DFT results

| formula | system | method | remark | result |
|---|---|---|---|---|
| a-In–Ga–Zn–O with cation ratio In:Ga:Zn = 1:1:2 | Zn atom (neighbours O at 1.90, 1.95 and 1.96 Å; H at 1.71 Å; nearest metal Ga at 2.85 Å; 1.71 Å from the defect) at interstitial H (charge -1; as H on metal; nearest metals Zn at 1.7 Å, Ga at 1.7 Å, Zn at 2.6 Å, Ga at 3.2 Å and In at 3.3 Å) | r²SCAN | not checked against measurements; a learned potential made the glass; usually not the lowest form at this charge; includes a lasting rearrangement of the glass; without the cell's charged background, about 0.2 eV higher per unit of positive charge; with the core hole its sign may differ | Zn 1s BE shift (initial state only) vs. mean Zn BE of the defect-free film 0.24 eV; defect-induced initial-state shift in the Zn 1s binding energy of the same atom 0.53 eV |
| reactant complex of the gas-phase protolysis Ir(CH2CHCHCH2)Cp + HCl → Ir(CH2CHCHCH2)Cl + CpH | spin singlet | PBE0-D3(BJ)//ωB97X-D3(BJ) | not checked against measurements | relative enthalpy at 298 K (vs. separated reactants) -35.9 kJ/mol |